First-principles data

Bi3S6Si (space group #36) by rVV10 => density of states within about 0.4 eV of the Fermi level 0.345 states/eV per atom